1. CuAu-ordered Ga0.5Al0.5As, O at an interstitial site (O_i), ordered alloy: DD-RSH-CAM distance from the O atom to its nearest neighbour, Al (charge 0) 1.69 Å, distance from the O atom to its nearest neighbour, Al (charge -2) 1.80 Å
2. AlSb (F-43m), O on Sb's site: HSE06 distance from the O atom to its nearest neighbour, Al (charge +1) 1.75 Å, displacement of the O atom from the lattice site (charge +1) 0.94 Å, distance from the O atom to its nearest neighbour, Al (charge -1) 1.88 Å, displacement of the O atom from the lattice site (charge -1) 0.87 Å
3. Al7BN8 (Cm), O at an interstitial site (O_i), ordered alloy: r2SCAN distance from the O atom to its nearest neighbour, Al (charge -2) 1.95 Å